DFT results

Si(100)-(2×1), with one H on each dimer atom, reaction Si-H* + MoCp2H2 → Si-MoH2(C5H5)* + CpH (MoCp2H2 = bis(cyclopentadienyl)dihydridomolybdenum), 1.18 nm² cell; rev-vdW-DF2//r2SCAN+rVV10 (remark: r2SCAN+rVV10 missed its lab check on barriers; a higher saddle may lie on the way; a lower path may exist); activation barrier (from the adsorbed state): 1.42 eV; transition-state energy (relative to the separated reactants): 0.94 eV